First-principles data

## Y substituting for Hf at the (-111) twin boundary in monoclinic HfO2, Hf site at 2.6 Å from the boundary plane, net charge -1, 1 solute/1.32 nm²
r2SCAN results
remark: not checked against measurements; no finite-size charge correction; the two grains differ in potential
energy change on moving the solute from a substitutional site in bulk HfO2 to the segregation site: -0.02 eV